Computed values

According to r2SCAN+rVV10, a (021) slab of Fe5Sn (space group No. 65) has a work function Φ of 4.04 eV.

According to r2SCAN meta-GGA, the (110) surface of Sc4TiN5 (space group I4/mmm) has a work function Φ of 2.61 eV.

At the r2SCAN meta-GGA level, the (001) surface of HfRhSi (space group Pnma) shows a work function Φ of 4.40 eV.

According to r2SCAN meta-GGA, a (331) slab of Ir6Al2B (space group No. 225) has a work function Φ of 5.11 eV.

According to r2SCAN meta-GGA, a (010) slab of MnFe4Si3 (space group No. 38) has a work function Φ of 4.82 eV.

According to r2SCAN meta-GGA, the (101) surface of Ti8ON3 (space group P2/m) has a work function Φ of 3.56 eV.

At the r2SCAN meta-GGA level, a (01-15) slab of Fe3Co4Ge (space group No. 166) shows a work function Φ of 4.25 eV.

At the r2SCAN meta-GGA level, a (010) slab of BaPt (space group No. 63) shows a work function Φ of 2.02 eV.

At the r2SCAN meta-GGA level, a (10-1) slab of Y3GaS2 (space group No. 12) shows a work function Φ of 3.35 eV.

According to r2SCAN meta-GGA, the (013) surface of Ni2Pd (space group Immm) has a work function Φ of 4.72 eV.

According to r2SCAN meta-GGA, the (01-14) surface of Co4Ni7Cu (space group P-3m1) has a work function Φ of 4.96 eV.

According to r2SCAN meta-GGA, a (10-10) slab of NiAs-type IrSn (space group No. 194) has a work function Φ of 4.50 eV.

According to r2SCAN meta-GGA, the (100) surface of Mn2CoGe (space group Imm2) has a work function Φ of 3.89 eV.

At the r2SCAN meta-GGA level, a (332) slab of MnFe8 (space group No. 139) shows a work function Φ of 4.06 eV.

According to r2SCAN meta-GGA, a (110) slab of ScHf4TaGe4 (space group No. 83) has a work function Φ of 4.18 eV.

At the r2SCAN meta-GGA level, a (105) slab of Mg3Ag4 (space group No. 139) shows a work function Φ of 3.96 eV.